Compound	Case	Method	Remark	Result
rutile TiO2 with 2 Ti replaced by Al and 1 oxygen vacancy in a supercell of 16 formula units	lowest-energy configuration found, (101) film strained 50% of the way to the RuO2 lattice, space group P1, ideal rutile axes	PBEsol	not checked against measurements; the rutile cell can't hold a distortion that may lower it; for one orientation of the dopants; undoped rutile TiO2 comes out much too soft; includes local shifts around the defects	mean polar displacement of Ti along a 0.034 Å; mean polar displacement of Ti along b 0.034 Å; mean polar displacement of Ti along c 0.024 Å
In/F co-substituted anatase TiO2 with 1 In on the Ti sublattice and 1 F on the O sublattice per 8 f.u.	lowest arrangement found, stress-free, space group Cmm2, the ideal anatase cell's axes a ≤ b	r²SCAN+rVV10	not checked against measurements; includes local shifts around the defects	mean polar displacement of Ti along a 0.000 Å; mean polar displacement of Ti along b 0.000 Å; mean polar displacement of Ti along c 0.047 Å; ionic polarization from formal charges 4.9 μC/cm²
anatase TiO2:N,H (1 N replacing O, 1 interstitial H, 16-formula-unit cell)	zero-stress geometry in Pm, lowest-energy atomic arrangement found, directions of the perfect anatase cell, taking a ≤ b	PBEsol	not checked against measurements; includes local shifts around the defects	mean polar displacement of Ti along a 0.014 Å; mean polar displacement of Ti along b 0.000 Å; mean polar displacement of Ti along c 0.002 Å; ionic polarization from formal charges 2.6 μC/cm²
4-formula-unit perovskite SrTiO3 cell containing 1 Ga in place of Ti and 1 H on interstitial sites	lowest-energy configuration found, zero stress, space group Pm, pseudocubic axes with a ≤ b ≤ c	r²SCAN+rVV10	not checked against measurements; omits the quantum motion that keeps real SrTiO3 non-polar; includes local shifts around the defects	mean polar displacement of Ti along a 0.005 Å; mean polar displacement of Ti along b 0.000 Å; mean polar displacement of Ti along c 0.118 Å
anatase TiO2:Mg,H (1 Mg replacing Ti, 2 interstitial H, 8-formula-unit cell)	most stable of the configurations tested, unstressed, P1 space group, axes in the ideal anatase setting with a ≤ b	r²SCAN+rVV10	not checked against measurements; includes local shifts around the defects	mean polar displacement of Ti along a 0.005 Å; mean polar displacement of Ti along b 0.035 Å; mean polar displacement of Ti along c 0.002 Å; ionic polarization from formal charges 3.5 μC/cm²
anatase-phase TiO2 in which 1 Ga and 1 P replace Ti atoms in a cell of 8 formula units	most stable of the configurations tested, unstressed, P1 space group, axes in the ideal anatase setting with a ≤ b	r²SCAN+rVV10	not checked against measurements; includes local shifts around the defects	mean polar displacement of Ti along a 0.010 Å; mean polar displacement of Ti along b 0.011 Å; mean polar displacement of Ti along c 0.012 Å; ionic polarization from formal charges 12.9 μC/cm²
SrTiO3 (perovskite, 4 f.u. cell, 1 Ba in place of Sr)	(111) film at 0% biaxial strain, space group Pm, pseudocubic axes a ≤ b ≤ c	LDA	not checked against measurements; for one orientation of the dopants; its symmetry isn't settled; omits the quantum motion that keeps real SrTiO3 non-polar; includes local shifts around the defects	mean polar displacement of Ti along a 0.027 Å; mean polar displacement of Ti along b 0.039 Å; mean polar displacement of Ti along c 0.039 Å
rutile TiO2 with 2 Ti replaced by Nd and 1 oxygen vacancy in a supercell of 16 formula units	most stable of the configurations tested, unstressed P1 structure, axes as in ideal rutile with a ≤ b	r²SCAN+rVV10	not checked against measurements; the rutile cell is partly reconstructed; the rutile cell can't hold a distortion that may lower it; undoped rutile TiO2 comes out much too soft; includes local shifts around the defects	mean polar displacement of Ti along a 0.052 Å; mean polar displacement of Ti along b 0.046 Å; mean polar displacement of Ti along c 0.028 Å
anatase TiO2 with 2 Er for Ti and 1 O vacancy in 8 formula units	lowest arrangement found, stress-free, space group P1, the ideal anatase cell's axes a ≤ b	LDA	not checked against measurements; the anatase cell is probably only metastable; the anatase cell is partly reconstructed; an anion lies between two sites, so this means little; includes local shifts around the defects	mean polar displacement of Ti along a 0.050 Å; mean polar displacement of Ti along b 0.007 Å; mean polar displacement of Ti along c 0.058 Å; ionic polarization from formal charges 13.7 μC/cm²
rutile TiO2 with 1 Mg for Ti and 1 O vacancy in 8 formula units	lowest arrangement found, (101) film clamped to the lattice of SnO2, space group P1, the ideal rutile cell's axes	LDA	not checked against measurements; for one orientation of the dopants; undoped rutile TiO2 comes out much too soft; includes local shifts around the defects	mean polar displacement of Ti along a 0.066 Å; mean polar displacement of Ti along b 0.012 Å; mean polar displacement of Ti along c 0.104 Å
perovskite SrTiO3 with 1 Sc for Ti and 1 Nb for Ti in 4 formula units	lowest arrangement found, stress-free, space group P1, pseudocubic axes a ≤ b ≤ c	r²SCAN+rVV10	not checked against measurements; functionals disagree on how polar it is; omits the quantum motion that keeps real SrTiO3 non-polar; includes local shifts around the defects	mean polar displacement of Ti along a 0.058 Å; mean polar displacement of Ti along b 0.059 Å; mean polar displacement of Ti along c 0.004 Å
Nd/F co-substituted anatase TiO2 with 1 Nd on the Ti sublattice and 1 F on the O sublattice per 8 f.u.	lowest-energy configuration found, zero stress, space group Cm, ideal anatase axes with a ≤ b	LDA	not checked against measurements; includes local shifts around the defects	mean polar displacement of Ti along a 0.029 Å; mean polar displacement of Ti along b 0.000 Å; mean polar displacement of Ti along c 0.066 Å
12-formula-unit anatase TiO2 cell containing 2 Bi_Ti and 1 oxygen vacancy (V_O)	most stable of the configurations tested, unstressed, P1 space group, axes in the ideal anatase setting with a ≤ b	r²SCAN+rVV10	not checked against measurements; the anatase cell is partly reconstructed; includes local shifts around the defects	mean polar displacement of Ti along a 0.035 Å; mean polar displacement of Ti along b 0.016 Å; mean polar displacement of Ti along c 0.003 Å; ionic polarization from formal charges 12.7 μC/cm²
rutile TiO2 with 1 N for O and 1 F for O in 16 formula units	lowest arrangement found, stress-free, space group Fmm2, the ideal rutile cell's axes a ≤ b	LDA	not checked against measurements; functionals disagree on how polar it is; undoped rutile TiO2 comes out much too soft; includes local shifts around the defects	mean polar displacement of Ti along a 0.012 Å; mean polar displacement of Ti along b 0.012 Å; mean polar displacement of Ti along c 0.000 Å
perovskite SrTiO3 with 1 Zr for Ti in 4 formula units	(001) film at 0% biaxial strain, space group P1, pseudocubic axes a ≤ b	r²SCAN+rVV10	not checked against measurements; for one orientation of the dopants; omits the quantum motion that keeps real SrTiO3 non-polar; includes local shifts around the defects	mean polar displacement of Ti along a 0.056 Å; mean polar displacement of Ti along b 0.055 Å; mean polar displacement of Ti along c 0.083 Å
rutile TiO2 supercell (8 formula units) containing 1 interstitial H plus 1 Lu substituting for Ti	most stable of the configurations tested, unstressed P1 structure, axes as in ideal rutile with a ≤ b	r²SCAN+rVV10	not checked against measurements; undoped rutile TiO2 comes out much too soft; includes local shifts around the defects	mean polar displacement of Ti along a 0.069 Å; mean polar displacement of Ti along b 0.033 Å; mean polar displacement of Ti along c 0.008 Å; ionic polarization from formal charges 13.5 μC/cm²
anatase-phase TiO2 in which 1 Y and 1 Ta replace Ti atoms in a cell of 8 formula units	most stable of the configurations tested, unstressed, P1 space group, axes in the ideal anatase setting with a ≤ b	r²SCAN+rVV10	not checked against measurements; includes local shifts around the defects	mean polar displacement of Ti along a 0.004 Å; mean polar displacement of Ti along b 0.016 Å; mean polar displacement of Ti along c 0.060 Å
Er/F co-substituted anatase TiO2 with 1 Er on the Ti sublattice and 1 F on the O sublattice per 8 f.u.	lowest-energy configuration found, zero stress, space group Cm, ideal anatase axes with a ≤ b	LDA	not checked against measurements; functionals disagree on whether it's polar; includes local shifts around the defects	mean polar displacement of Ti along a 0.012 Å; mean polar displacement of Ti along b 0.000 Å; mean polar displacement of Ti along c 0.052 Å
anatase TiO2:Y,H (1 Y replacing Ti, 1 interstitial H, 16-formula-unit cell)	zero-stress geometry in Pm, lowest-energy atomic arrangement found, directions of the perfect anatase cell, taking a ≤ b	r²SCAN+rVV10	not checked against measurements; includes local shifts around the defects	mean polar displacement of Ti along a 0.000 Å; mean polar displacement of Ti along b 0.006 Å; mean polar displacement of Ti along c 0.005 Å; ionic polarization from formal charges 0.2 μC/cm²
CaTiO3 (perovskite, 8 f.u. cell, 5 Zr in place of Ti)	single quasirandom supercell with P1 symmetry at zero stress, pseudocubic axes a, b, c from shortest to longest	r²SCAN+rVV10	not checked against measurements; includes local shifts around the defects	mean polar displacement of Ti along a 0.000 Å; mean polar displacement of Ti along b 0.081 Å; mean polar displacement of Ti along c 0.079 Å
8-formula-unit anatase TiO2 cell containing 1 Zn_Ti and 1 oxygen vacancy (V_O)	lowest-energy configuration found, zero stress, space group Cm, ideal anatase axes with a ≤ b	LDA	not checked against measurements; an anion lies between two sites, so this means little; includes local shifts around the defects	mean polar displacement of Ti along a 0.000 Å; mean polar displacement of Ti along b 0.010 Å; mean polar displacement of Ti along c 0.012 Å
anatase-phase TiO2 in which 2 Ga and 2 Sb replace Ti atoms in a cell of 8 formula units	most stable of the configurations tested, unstressed, P2 space group, axes in the ideal anatase setting with a ≤ b	PBEsol	not checked against measurements; includes local shifts around the defects	mean polar displacement of Ti along a 0.030 Å; mean polar displacement of Ti along b 0.030 Å; mean polar displacement of Ti along c 0.000 Å; ionic polarization from formal charges 1.8 μC/cm²
rutile TiO2 with 2 Ti replaced by Al and 1 oxygen vacancy in a supercell of 8 formula units	most stable configuration found, (001)-oriented film, +1% in-plane biaxial strain, Cm symmetry, axes of the ideal rutile cell, a ≤ b	PBEsol	not checked against measurements; undoped rutile TiO2 comes out much too soft; includes local shifts around the defects	mean polar displacement of Ti along a 0.049 Å; mean polar displacement of Ti along b 0.049 Å; mean polar displacement of Ti along c 0.044 Å; ionic polarization from formal charges 14.7 μC/cm²
perovskite CaTiO3 with 4 Sn for Ti in 8 formula units	one quasi-random cell, stress-free, space group P1, pseudocubic axes a ≤ b ≤ c	r²SCAN+rVV10	not checked against measurements; includes local shifts around the defects	mean polar displacement of Ti along a 0.023 Å; mean polar displacement of Ti along b 0.052 Å; mean polar displacement of Ti along c 0.049 Å
superlattice of alternating rutile TiO2 and SiO2 layers in the (110) orientation	1 and 3 cation planes in turn, stress-free, space group Pmc21, the ideal rutile cell's axes a ≤ b	LDA	not checked against measurements; undoped rutile TiO2 comes out much too soft	mean polar displacement of Ti along a 0.000 Å; mean polar displacement of Ti along b 0.000 Å; mean polar displacement of Ti along c 0.062 Å; ionic polarization from formal charges 5.5 μC/cm²
rutile TiO2 with 2 Ti replaced by Sc and 1 oxygen vacancy in a supercell of 8 formula units	Imm2 configuration, lowest in energy of those found, (110) film with biaxial strain η = -2%, axes in the ideal rutile setting, b ≥ a	r²SCAN+rVV10	not checked against measurements; for one orientation of the dopants; undoped rutile TiO2 comes out much too soft; includes local shifts around the defects	mean polar displacement of Ti along a 0.072 Å; mean polar displacement of Ti along b 0.072 Å; mean polar displacement of Ti along c 0.000 Å; ionic polarization from formal charges 10.1 μC/cm²
perovskite SrTiO3 with 3 Ba for Sr in 4 formula units	lowest arrangement found, stress-free, space group Pm, pseudocubic axes a ≤ b ≤ c	PBEsol	not checked against measurements; a lower form of the perovskite cell exists; omits the quantum motion that keeps real SrTiO3 non-polar; includes local shifts around the defects	mean polar displacement of Ti along a 0.083 Å; mean polar displacement of Ti along b 0.093 Å; mean polar displacement of Ti along c 0.093 Å
perovskite phase of SrTiO3	(110) film clamped to the lattice of SrNbO3, space group Cc, pseudocubic axes a ≤ b	PBEsol	not checked against measurements; omits the quantum motion that keeps real SrTiO3 non-polar	mean polar displacement of Ti along a 0.090 Å; mean polar displacement of Ti along b 0.090 Å; mean polar displacement of Ti along c 0.140 Å
Ruddlesden-Popper Sr2TiO4 with 1 K for Sr and 1 Ta for Ti in 4 formula units	lowest arrangement found, stress-free, space group Pmm2, the ideal Ruddlesden-Popper cell's axes a ≤ b	r²SCAN+rVV10	not checked against measurements; includes local shifts around the defects	mean polar displacement of Ti along a 0.000 Å; mean polar displacement of Ti along b 0.000 Å; mean polar displacement of Ti along c 0.030 Å; ionic polarization from formal charges 2.7 μC/cm²
La-substituted rutile TiO2 (8-f.u. supercell, 4 La_Ti, 2 oxygen vacancies)	lowest arrangement found, stress-free, space group Cc, the ideal rutile cell's axes a ≤ b	LDA	not checked against measurements; the rutile cell is probably only metastable; the rutile cell is partly reconstructed; undoped rutile TiO2 comes out much too soft; includes local shifts around the defects	mean polar displacement of Ti along a 0.013 Å; mean polar displacement of Ti along b 0.013 Å; mean polar displacement of Ti along c 0.160 Å; ionic polarization from formal charges 30.1 μC/cm²
anatase TiO2 with 3 Ga for Ti and 3 Ta for Ti in 8 formula units	one quasi-random cell, stress-free, space group P1, the ideal anatase cell's axes a ≤ b	r²SCAN+rVV10	not checked against measurements; includes local shifts around the defects	mean polar displacement of Ti along a 0.042 Å; mean polar displacement of Ti along b 0.068 Å; mean polar displacement of Ti along c 0.055 Å; ionic polarization from formal charges 8.1 μC/cm²
rutile TiO2 with 2 Ti replaced by Lu and 1 oxygen vacancy in a supercell of 12 formula units	lowest-energy config. found, stress = 0, SG Pm, ideal rutile axes a ≤ b	LDA	not checked against measurements; the rutile cell can't hold a distortion that may lower it; undoped rutile TiO2 comes out much too soft; includes local shifts around the defects	mean polar displacement of Ti along a 0.037 Å; mean polar displacement of Ti along b 0.037 Å; mean polar displacement of Ti along c 0.011 Å